compound  space group  system  measured  theory  result
Cu3S2  F-43m  spin polarisation off  -  r2SCAN  density 5.34 g/cc; cohesive energy 3.77 eV per atom; DOS at the Fermi level 0.701 per eV per atom
K6Te5  R3m  -  -  PBE  density 2.94 g/cc; ΔE vs. competing phases 36 meV per atom; cohesive energy 2.44 eV per atom
Mg2WMoO8  C2  spin polarisation off  -  r2SCAN  density 5.21 g/cc; cohesive energy 5.83 eV per atom
ZrNiCuAl  F-43m  -  -  r2SCAN+rVV10  density 6.96 g/cc; ΔE vs. competing phases 10 meV per atom; cohesive energy 5.20 eV per atom; DOS at the Fermi level 0.39 per eV per atom
KMn2SnO6  Ama2  -  -  r2SCAN+rVV10  density 4.01 g/cc; ΔE vs. competing phases 87 meV per atom; cohesive energy 4.83 eV per atom
LiPt  P-6m2  -  -  r2SCAN  density 12.34 g/cc; ΔE vs. competing phases -72 meV per atom; cohesive energy 4.27 eV per atom; DOS at the Fermi level 0.28 per eV per atom
Bi4SnTe7  P3m1  -  -  r2SCAN+rVV10  density 7.40 g/cc; ΔE vs. competing phases 10 meV per atom; cohesive energy 2.86 eV per atom
L12 GdAl3  -  -  GdAl3 (hexagonal, P63/mmc): density = 4.96 g/cm³  r2SCAN  density 5.12 g/cc; ΔE vs. competing phases 31 meV per atom; cohesive energy 4.12 eV per atom; DOS at the Fermi level 0.27 per eV per atom
BaCa2Sb2  P-3m1  -  -  r2SCAN+rVV10  density 3.98 g/cc; ΔE vs. competing phases -42 meV per atom; cohesive energy 3.73 eV per atom
Ti6Nb2Se  P-62m  -  -  r2SCAN+rVV10  density 5.96 g/cc; ΔE vs. competing phases 156 meV per atom; cohesive energy 5.25 eV per atom; DOS at the Fermi level 1.03 per eV per atom
Si5P4H10  P1  -  -  r2SCAN  density 1.33 g/cc; cohesive energy 3.22 eV per atom
Ca12Ni2Sb3  I4/mmm  -  -  r2SCAN  density 3.12 g/cc; ΔE vs. competing phases 74 meV per atom; cohesive energy 2.98 eV per atom; DOS at the Fermi level 0.46 per eV per atom
LiNbO3-type zinc metatitanate  -  -  ZnTiO3 (R-3): density = 5.16 g/cm³  r2SCAN+rVV10  density 5.27 g/cc; ΔE vs. competing phases 25 meV per atom; cohesive energy 5.71 eV per atom
Mg8Rh2Pt3Sn3  Pm-3m  -  -  r2SCAN  density 7.97 g/cc; cohesive energy 3.68 eV per atom; DOS at the Fermi level 0.364 per eV per atom
KLiO  C2/c  -  -  PBE  density 2.08 g/cc; ΔE vs. competing phases 24 meV per atom; cohesive energy 3.27 eV per atom
calcite-type aluminum orthoborate  -  -  -  r2SCAN+D4  density 3.63 g/cc; ΔE vs. competing phases -15 meV per atom